cubic Y2O3 (Ia-3), Al on Y's site, charge 0, on the Y site with 6 O at 2.25 to 2.33 Å, atom: Y with 6 O at 2.22 to 2.45 Å, 3.9 Å from the defect / r2SCAN meta-GGA / ground-state q_Bader(Y) 2.20 e / defect-induced change in the Bader charge on yttrium 0.00 e